monoclinic Y4CSeS2 [P2/m, monoclinic], P dopant on a Se site, 25% P | r²SCAN-L | density of states N(E) averaged over approximately EF ± 0.4 eV: 0.281 states/eV per atom
Pd2AgS3 [P-3m1] | r2SCAN | calculated energy of the lowest unoccupied state relative to the highest occupied state: 0.166 eV
Hf3Zr3In [P63/m], Sc substituting for Zr, 1 in 12 | r2SCAN | density of states N(E) averaged over approximately EF ± 0.4 eV: 0.940 states/eV per atom
BaGdO3 [R-3c], (10-10) surface, 3.6 Å film | PBEsol (remark: doubtful: the cells may differ in a second way, such as a distortion that only some of them made, so their differences needn't come from the stated change) | work function: 4.27 eV
tetragonal Ta3TiV4Si4 [I4mm, tetragonal] | r2SCAN (remark: doubtful) | mixing energy relative to TaVSi and TiVSi in the P4/nmm structure: -14.30 meV/atom
tetragonal Hf3P [I-4, tetragonal] | PBEsol | density of states N(E) averaged over approximately EF ± 0.4 eV: 0.699 states/eV per atom | VRH shear modulus G: 80.57 GPa | Young's modulus E in the Hill approximation: 204.2 GPa | stiffness matrix element C11: 250.2 GPa | stiffness matrix element C12: 108.4 GPa | stiffness matrix element C13: 81.93 GPa
tetragonal Ca2Pt4AgGa3 [P-4m2, tetragonal], neutral Ga vacancy defect (8-fold site), 30-atom cell, from the pure elements | PET-OMAD-S (machine-learned potential) | defect formation enthalpy ΔHf: 1.84 eV
hexagonal Zr2AuC [P63/mmc, hexagonal], neutral Zr vacancy defect, 32-atom cell | r2SCAN | mean radial displacement of the defect's first coordination shell (positive outward): 0.133 angstrom | maximum host-atom displacement: 0.159 angstrom
BaRuV2O8 [P-3m1], (10-10) surface, 4.8 Å film | r²SCAN+D3(BJ)-ATM | largest local magnetic moment (spin contribution): 0.571 μB
tetragonal SrHF [P4/nmm, tetragonal], Br dopant on a F site, 1 in 8 | PBEsol | calculated widest gap in the density of states around EF: 2.571 eV | calculated energy of the lowest unoccupied state relative to the highest occupied state: 2.571 eV
TcP3 [Pnma] | r2SCAN | formation energy per atom: -0.53 eV per atom
tetragonal TiTe [P4/nmm, tetragonal], sheet, 1 layer | rVV10 | work function: 3.87 eV